First-principles data

Within PBE0-D3(BJ)//ωB97X-D3(BJ), the gas-phase dissociative electron attachment e⁻ + SbMe2(NHtBu) → SbMe(NHtBu)⁻ + CH3 (remark: not checked against measurements) is found to have a 0 K thermochemical threshold energy of 1.52 eV.
Within ωB97M-V//ωB97X-D3(BJ), the gas-phase dissociative ionization e⁻ + WCl5(OtBu) → WCl5 + OtBu⁺ (rearranged) + 2 e⁻ (remark: not checked against measurements) is found to have a 0 K thermochemical threshold energy of 8.64 eV.
Within B2GP-PLYP-D3(BJ)//ωB97X-D3(BJ), the gas-phase ion-pair formation e⁻ + BMe2(tBu) → BMe(tBu)⁺ + CH3⁻ + e⁻ (remark: not checked against measurements) is found to have a 0 K thermochemical threshold energy of 10.09 eV.
the gas-phase ion-pair formation e⁻ + Te(NMe2)2 → Te(NMe2)⁻ + NMe2⁺ (rearranged) + e⁻ was studied in PBE0-D3(BJ)//ωB97X-D3(BJ) (remark: not checked against measurements), where its 0 K thermochemical threshold energy equals 6.00 eV.